Computed values

r2SCAN predicts that orthorhombic LaNi₃Ga [Imma, #74] has a ρλ figure of merit along the worst transport axis of 26.3 ×10⁻¹⁶ Ω m².
r2SCAN gives monoclinic Cr₃Te₂S₂ [C2/m, #12] a ρλ figure of merit along the worst transport axis of 79.6 ×10⁻¹⁶ Ω m² and a transport spin polarisation of 100 %.